Y2Ni2I (space group P63/mmc)
functional: DFT (r2SCAN)
remark: the magnetic order is undecided
magnetic moment: 0.03 μB/atom

GeMe3(OMe), 200 °C
functional: B3LYP-D3(BJ) energies with OrbMol vibrations in transition-state theory
log10 of the oxide selectivity: 6.87